[PBE+D3(BJ)] 2H-tungsten diselenide, (0001) biaxial strain, ε∥ = -3.6%, ε⊥ = 0: lowest optical phonon at the zone centre (negative if imaginary) = 31.59 cm⁻¹
[PBE] ordered Mg0.25Zn0.75Se [R-3m]: lowest optical phonon at the zone centre (negative if imaginary) = -82.18 cm⁻¹
[PBEsol] Na2PdI6 [Fm-3m]: lowest optical phonon at the zone centre (negative if imaginary) = -62.31 cm⁻¹
[PET-MAD-S 1.6 (machine-learned potential)] MgCu2Se2 [P-4m2]: lowest optical phonon at the zone centre (negative if imaginary) = 71.72 cm⁻¹